{"formula": "trigonal ordered MgS0.5Te0.5", "sg": "No. 156", "xc": "CAM-B3LYP", "computed smallest direct gap [eV]": 5.068}
{"formula": "tetragonal HfSb2", "sg": "No. 129", "case": "+2.25% shear strain between [110] and [001]", "xc": "HISS+SOC", "density of states within about 0.2 eV of the Fermi level [states/eV per atom]": 0.273, "energy relative to the unstrained cell [meV/atom]": 0.971, "shear stress [GPa]": 0.638}